Q: What does DFT-HSE06 give for the (11-20) surface of InGaP2 in P3m1 (4.0 Å film)?
A: The electron affinity is 3.5 eV.

Task: estimate the rev-vdW-DF2 result for a nanosheet of 2H-WSSe in P63mc (N = 2 layers) (remark: doubtful).
Answer: electron affinity 3.4 eV